DFT results

crystal; space group; method; remark; alloy formation enthalpy from the C2/m parent compounds Bi2Te2S and Bi2Se2S [meV atom⁻¹]
Bi4S2SeTe3; Cm, monoclinic; Hartree-Fock; doubtful: it includes the strain energy of another functional's geometry; 2.123